First-principles data

* PbUTaS6 in No. 163: r²SCAN+rVV10 electron density of states mass 8.6 m_e, effective density of conduction states at 300 K 6.4e+20 per cm³, distance to the next conduction band of its spin 0.00 eV, hole mass 0.46 m_e, hole density of states mass 0.45 m_e, effective density of valence states at 300 K 7.7e+18 per cm³
* Sr5Al3F19 in I4/m: r2SCAN volume 13 Å³/atom
* RbK2Cu2F7 in I4/mmm: r²SCAN+U mean Bader charge (Rb) 0.90 e, mean Bader charge (K) 0.89 e, mean Bader charge (Cu) 1.44 e, mean Bader charge (F) -0.80 e
* C7H6Br2N4Zn in No. 14: r²SCAN+rVV10 calculated least direct gap 3.34 eV